DFT results

NiO2 (space group Pnnm) | r2SCAN+rVV10 | shear modulus: 134 GPa | Young's modulus: 341 GPa
TlCaN (space group P4/nmm), (001) face | r2SCAN meta-GGA | surface energy: 0.52 J/m²
indium pyrosilicate (In2Si2O7) (space group C2/m) | the study of doping limits (r2SCAN, against HSE06's band edges) | p-type doping limit above the valence-band top: 1.40 eV | n-type doping limit below the conduction-band bottom: -0.70 eV
Sr5O2(AsO3)(AsO4) (space group P1), ion: Mn2+ | r2SCAN+U, scaled to measurement | energy of Mn²⁺'s emission from r2SCAN+U: 1.96 eV
SrIrAl4 (space group Pmma), elements: metals | r2SCAN meta-GGA | energy of the cheapest swap of two unlike atoms: 2.24 eV
Zn4Ti3Ge3O16 (space group R32) | r2SCAN meta-GGA | density: 5.11 g/cm³ | energy above competing phases: 16 meV/atom | cohesive energy: 5.25 eV/atom
ZnTaAsO6 (space group P2/m) | r2SCAN meta-GGA | net magnetic moment: 0.00 μB per atom
ordered Cd0.25Zn0.75Se0.25S0.75 (space group R3m), P substituting for S (P(S)) | r2SCAN, against HSE06's band edges | defect's donor level, below the conduction-band bottom: 2.39 eV | defect's acceptor level, above the valence-band top: 0.86 eV | defect's deepest level, from the nearer band edge: 0.86 eV
ordered Hg0.25Cd0.75O (space group I-42m) | r2SCANh | volume: 16.5 Å³ per atom
Zr2NiSi4SbTe (space group P4/nmm) | r2SCAN meta-GGA | formation energy: -0.64 eV per atom
CaYGaGeO6 (space group I41/a) | r2SCAN+rVV10 | density: 5.01 g/cm³ | energy above competing phases: 10 meV/atom | cohesive energy: 5.93 eV/atom
Y2Cu2O2(OH)SeS (space group R-3m), (0001) face | r2SCAN+D4 | surface energy: 0.24 J/m²
TiVGa6 (space group P4/mmm), (111) face | r2SCAN+rVV10 | surface energy: 1.54 J/m²
La4Y2Cu3P3O6 (space group Cmc21) | r2SCAN meta-GGA | density: 6.03 g/cm³ | energy above competing phases: 15 meV/atom | cohesive energy: 6.06 eV/atom
LaMoS3 (space group R-3) | HSE06 hybrid DFT | calculated least direct gap: 2.04 eV | calculated band gap with spin-orbit coupling: 1.96 eV
Y2O2(O2) (space group C2/m) | r2SCAN+rVV10 | net magnetic moment: 0.00 μB per atom